Computed values

[transition-state theory on optB88-vdW//r2SCAN+rVV10 (no better than guessing on published processes)] bare TiN(100) versus amorphous SiO2 with 4.1 OH per nm², initial uptake of RuO4 with no inhibitor, precursor gas at 10 Pa (remark: r2SCAN+rVV10 missed its lab check on sticking probabilities; first steps on ideal surfaces, not a film's selectivity; one patch of a glass that a learned potential made; the limits are for a further step that takes 1 s or no time; the slab has a lower form; this approach missed its lab check on selectivity; uptake on TiN(100) may be too high): lower bound of log10 of the TiN(100)-to-SiO2 uptake-rate ratio at 150 °C = 10.1, lower bound of log10 of the TiN(100)-to-SiO2 uptake-rate ratio at 250 °C = 9.0, lower bound of log10 of the TiN(100)-to-SiO2 uptake-rate ratio at 350 °C = 8.2, upper limit of the base-10 logarithm of the uptake rate on TiN(100) relative to SiO2 at 150 °C = 22.2, upper limit of the base-10 logarithm of the uptake rate on TiN(100) relative to SiO2 at 250 °C = 21.1, upper limit of the base-10 logarithm of the uptake rate on TiN(100) relative to SiO2 at 350 °C = 20.3